Calculated properties

PBE0@PBE run on GaP, As_{P} center, substitution level 1/16 finished: theoretical maximum gap around the Fermi energy = 2.810 eV, theoretical energy gap between occupied and unoccupied states = 2.810 eV [measured: undoped GaP (zincblende, F-43m): band gap = 2.25 eV (indirect)]
PBE+D3(BJ) run on AlCl3 (#12), Zn_{Al} center, -1.5% equibiaxial strain parallel to (001), Zn doping level 12.5% finished: cell parameter a = 5.846 Å, b-axis lattice constant = 10.12 Å, cell length c = 6.161 Å, average distance from the impurity site to the 6 nearest atoms = 2.413 Å, change in cell volume per atom = 0.080 %
r²SCAN run on BeS3Zn2(11-20) surface (#156), 5.5 Å thick layer finished: ionisation energy = 6.45 eV
PBE run on Al2CuNi(110) surface (#123), 8.2 Å thick layer finished: density of states within about 0.2 eV of the Fermi energy = 0.367 states/eV per atom
r2SCAN+D3(BJ) run on Sb2S3 (R-3m), sheet, 3 layers finished: mean NN distance = 2.701 Å, distance between the outermost atomic planes = 25.05 Å, average spacing between neighboring layers = 9.289 Å
LDA run on NbSe4W (#8), atomically thin sheet, 1 ML (remark: doubtful: it includes the strain energy of another functional's geometry) finished: formation energy = -0.68 eV atom⁻¹
r²SCAN run on K2Mg5Sn3 (I4/mmm), Au substituting for Mg (14-fold site), 10% Au finished: density of states within about 0.4 eV of the Fermi energy = 0.370 states/eV per atom
LDA run on ordered Hf0.4Zr0.6O2 (#139), N_{O} center (site 3 of 3), 10% N doping (remark: doubtful: the moment doesn't fit the electron count, so bands are partly filled on this k-mesh) finished: net magnetic moment of the simulation cell (spin only) = 0.714 Bohr magnetons, maximum site-projected spin moment = 0.378 Bohr magnetons
r²SCAN run on ordered Sn0.25Ge0.5Si0.25O2 (#35) finished: formation energy = -2.02 eV atom⁻¹
PET-OMAD-S (machine-learned potential) run on AlAs2Sc(11-20) surface (#166), 3.8 Å thick layer finished: E_surf = 0.77 J/m^2
PBEsol run on CN2Zr3 (#164), Sc_{Zr} center (next to 6 N), substitution level 1/12 finished: cell parameter a = 3.250 Å, cell length c = 7.933 Å, average distance from the impurity site to the 6 nearest atoms = 2.266 Å, change in cell volume per atom = -0.409 %
PET-MAD-S 1.6 (machine-learned potential) run on ordered In0.4Al0.6As0.8Sb0.2(11-20) surface (#160), 6.3 Å thick layer finished: E_surf = 0.68 J/m^2